DFT results

crystal & space group & method & result \\
\hline
monoclinic AgZn$_3$InS$_5$ & P2$_1$ & DFT (r2SCAN) & electronic permittivity by r2SCAN 5.77 \\
monoclinic AsS$_2$(001) surface & C2 & band alignment in G0W0 (on r²SCAN's bands) & ionisation energy by G0W0 6.22 eV; electron affinity by G0W0 at the most stable face 3.87 eV \\
tetragonal Sm$_{10}$Te$_{19}$ & P4$_2$/n & r²SCAN+rVV10 & bulk modulus 61 GPa \\
orthorhombic MgZr$_2$In$_3$(131) surface & Cmmm & DFT (r2SCAN) & surface energy 1.15 J/m2 \\
trigonal MoGaGe(2$\bar{1}$$\bar{1}$1) surface & P3$_2$12 & DFT (r2SCAN) & work function 4.52 eV \\
tetragonal BiF$_4$ & I4$_1$/amd & DFT (r2SCAN) & formation energy -2.15 eV/atom \\
rhombohedral AgSb$_{15}$Si$_{16}$Te$_{48}$ & R3 & r²SCAN+rVV10 & shear modulus 13 GPa; Young's modulus 33 GPa \\
tetragonal SrPd$_2$Zn$_2$ & I4/mmm & r²SCAN+rVV10 & shear modulus 23 GPa; Young's modulus 62 GPa \\
hexagonal Hf$_5$ZrN$_6$ & P6$_3$/mmc & DFT (r2SCAN) & density 12.62 g/cm³; energy above competing phases 0 meV/atom; cohesive energy 7.45 eV/atom; states at Fermi level 0.08 per eV per atom \\
Pb2AuI7 & P-1 & r²SCAN+rVV10, at 300 K with vibrations & volume at 300 K with vibrations by r2SCAN 39.35 Å³ per atom \\
orthorhombic Ba$_2$CdAs$_2$ & Ibam & r²SCAN+rVV10 & density 5.52 g/cm³; energy above competing phases 36 meV/atom; cohesive energy 3.51 eV/atom \\
tetragonal Cs$_2$HgGeTe$_4$ & I$\bar{4}$2m & r²SCAN+rVV10 & magnetic moment 0.00 μB/atom \\
tetragonal Ga$_2$GeSe & I$\bar{4}$2d & r²SCAN+rVV10 & calculated least direct gap 0.88 eV \\
tetragonal Ta$_4$FeSi & P4/mcc & DFT (r2SCAN) & shear modulus 124 GPa; Young's modulus 314 GPa \\
monoclinic BSe & C2/m & HSE06+D3 & calculated least direct gap 2.98 eV; calculated band gap with spin-orbit coupling 2.87 eV; density 4.73 g/cm³; energy above competing phases -85 meV/atom \\
Hf2PdSb3 & P-4m2 & DFT (PBEsol) & density 10.67 g/cm³; energy above competing phases 69 meV/atom; states at Fermi level 0.50 per eV per atom \\